Simulation summary

With DFT (r2SCAN), we obtain for the tetragonal Cs₄Zn₃CrO₈(001) surface (P4̄) (without spin polarization) a specific surface energy of 0.3 J/m². Calculations on the (110) surface of LuCoC (P21/c) (no spin) with DFT-PBEsol yield a specific surface energy of 1.8 J/m². Calculations on the tetragonal Ba₄Mn₂Ti₂O₁₁(100) surface (P4₂/mmc) with DFT (r2SCAN) yield a specific surface energy of 1.0 J/m². Calculations on the tetragonal NbFe₄Si₂(211) surface (P4₂/mnm) with DFT (r2SCAN) yield a specific surface energy of 2.1 J/m². Calculations on the (302) face of cubic MnSb₂ (manganese diantimonide) (Pa3̄) with DFT (r2SCAN) yield a specific surface energy of 0.7 J/m². Calculations on the tetragonal Cu₂TaIr₃S₈(100) surface (I4̄2m) with DFT (r2SCAN) yield a specific surface energy of 0.9 J/m². With DFT (r2SCAN), we obtain for the monoclinic SrCaAlAsO₆(010) surface (Cm) a specific surface energy of 1.5 J/m². With DFT (r2SCAN), we obtain for the monoclinic Y₆Fe₃Ni(201̄) surface (Cm) a specific surface energy of 1.0 J/m². With DFT (r2SCAN), we obtain for the (331) surface of Co6RhPt (Fm-3m) a specific surface energy of 2.4 J/m². With DFT (r2SCAN), we obtain for the orthorhombic WMn₂B₂C(101) surface (Cmmm) a specific surface energy of 1.9 J/m². Calculations on the trigonal V₉TlSn₂(101̄0) surface (P3̄c1) with DFT (r2SCAN) yield a specific surface energy of 1.9 J/m². Calculations on the tetragonal Tl₂HgSnTe₄(321) surface (I4̄2m) with r²SCAN+rVV10 yield a specific surface energy of 0.4 J/m². With DFT (r2SCAN), we obtain for the tetragonal Mg₄Co₂Pd₅Sb₄(101) surface (P4̄2m) a specific surface energy of 0.8 J/m². Calculations on the hexagonal Mg₂Fe₃SbO₉(0001) surface (P6₃/mcm) with r²SCAN+U (remark: may be polar) yield a specific surface energy of 1.4 J/m². Calculations on the (011) surface of AlVO4 (F-43m) with DFT (r2SCAN) yield a specific surface energy of 0.8 J/m². Calculations on the hexagonal ScTiFe₃Si(101̄2) surface (P6₃mc) with DFT (r2SCAN) yield a specific surface energy of 2.3 J/m².